Compound, Space group, Method, Result
Fe5Ir, Cmmm, r2SCAN, average Bader charge of Fe 0.25 e; average Bader charge of Ir -1.23 e
Bi2AsP, R3m, r2SCAN+rVV10, average Bader charge of Bi 0.64 e; average Bader charge of As -0.57 e; average Bader charge of P -0.71 e
Cs2(NO2)(NO3), Ima2, r2SCAN, average Bader charge of Cs 0.91 e; average Bader charge of N 0.67 e; average Bader charge of O -0.63 e
Fr2TlBr3, C2/m, r2SCAN+rVV10, average Bader charge of Fr 0.84 e; average Bader charge of Tl 0.68 e; average Bader charge of Br -0.79 e
ScMgPdAu, F-43m, r2SCAN, average Bader charge of Sc 1.65 e; average Bader charge of Mg 1.58 e; average Bader charge of Pd -1.42 e; average Bader charge of Au -1.82 e
Co2RhIr, I-4m2, r2SCAN, average Bader charge of Co 0.38 e; average Bader charge of Rh -0.24 e; average Bader charge of Ir -0.52 e
Cu2Ga3Al, P-4m2, r2SCAN, average Bader charge of Cu -1.04 e; average Bader charge of Ga 0.15 e; average Bader charge of Al 1.62 e
Ti2Ir6B, P4/mmm, r2SCAN, average Bader charge of Ti 1.67 e; average Bader charge of Ir -0.59 e; average Bader charge of B 0.23 e
HfPt6Al, P4/mmm, r2SCAN, average Bader charge of Hf 2.00 e; average Bader charge of Pt -0.68 e; average Bader charge of Al 2.10 e
AgTi(SO4)2, C2/m, r2SCAN+U, average Bader charge of Ag 0.81 e; average Bader charge of Ti 2.18 e; average Bader charge of S 4.10 e; average Bader charge of O -1.40 e
PtSnSe, P213, r2SCAN, average Bader charge of Pt -0.59 e; average Bader charge of Sn 1.04 e; average Bader charge of Se -0.44 e
AuPS4, P-1, r2SCAN+rVV10, average Bader charge of Au 0.46 e; average Bader charge of P 1.58 e; average Bader charge of S -0.51 e
C15H12CoN6O3, P-1, r2SCAN+rVV10, average Bader charge of Co 1.47 e; average Bader charge of C 0.53 e; average Bader charge of O -1.19 e; average Bader charge of N -1.36 e; average Bader charge of H 0.19 e
BaBeTh2N4, Cmcm, r2SCAN, average Bader charge of Ba 1.40 e; average Bader charge of Be 1.68 e; average Bader charge of Th 2.38 e; average Bader charge of N -1.96 e
Sc3Zn2Sn, Cmmm, r2SCAN, average Bader charge of Sc 1.38 e; average Bader charge of Zn -1.26 e; average Bader charge of Sn -1.63 e
WSe4At, P-1, r2SCAN+rVV10, average Bader charge of W 1.34 e; average Bader charge of Se -0.29 e; average Bader charge of At -0.20 e
Tl2InGaTe4, I-42m, r2SCAN+rVV10, average Bader charge of Tl 0.49 e; average Bader charge of In 0.82 e; average Bader charge of Ga 0.70 e; average Bader charge of Te -0.63 e
Ti8CoAg3, P4/mmm, r2SCAN, average Bader charge of Ti 0.64 e; average Bader charge of Co -1.48 e; average Bader charge of Ag -1.00 e
Fe4Ga, I4/m, r2SCAN, average Bader charge of Fe 0.02 e; average Bader charge of Ga -0.08 e
KGaPo2, I4/mcm, r2SCAN+rVV10, average Bader charge of K 0.78 e; average Bader charge of Ga 0.53 e; average Bader charge of Po -0.65 e
ZrGeSe3S, Cmc21, r2SCAN+rVV10, average Bader charge of Zr 1.93 e; average Bader charge of Ge 0.59 e; average Bader charge of Se -0.62 e; average Bader charge of S -0.66 e
AgBiCr4O14, I4, r2SCAN, average Bader charge of Ag 0.90 e; average Bader charge of Bi 2.22 e; average Bader charge of Cr 2.21 e; average Bader charge of O -0.85 e
La2Pt4SbAs3, P-4m2, r2SCAN, average Bader charge of La 1.68 e; average Bader charge of Pt -0.86 e; average Bader charge of Sb 0.39 e; average Bader charge of As -0.10 e
Y6AsSe5, C2/m, r2SCAN, average Bader charge of Y 1.71 e; average Bader charge of As -2.15 e; average Bader charge of Se -1.62 e
SrAgInF6, P42nm, r2SCAN, average Bader charge of Ag 0.80 e; average Bader charge of Sr 1.74 e; average Bader charge of In 2.20 e; average Bader charge of F -0.79 e
Gd3Ga2, I4/mcm, r2SCAN, average Bader charge of Gd 1.23 e; average Bader charge of Ga -1.85 e
Ca4Pd3, C2/c, r2SCAN, average Bader charge of Ca 1.29 e; average Bader charge of Pd -1.72 e
LaYSc2S4, P2/m, r2SCAN, average Bader charge of La 1.47 e; average Bader charge of Y 1.71 e; average Bader charge of Sc 1.65 e; average Bader charge of S -1.62 e
EuHf(AsO4)2, C2, r2SCAN, average Bader charge of Eu 1.72 e; average Bader charge of Hf 2.79 e; average Bader charge of As 2.85 e; average Bader charge of O -1.28 e
IrPtGe2, P21/m, r2SCAN, average Bader charge of Ir -0.64 e; average Bader charge of Pt -0.63 e; average Bader charge of Ge 0.63 e
Ca6ZnGa5, Cmmm, r2SCAN, average Bader charge of Ca 1.30 e; average Bader charge of Zn -1.07 e; average Bader charge of Ga -1.35 e
Ba3PbO4, C2/m, r2SCAN, average Bader charge of Ba 1.51 e; average Bader charge of Pb 1.07 e; average Bader charge of O -1.40 e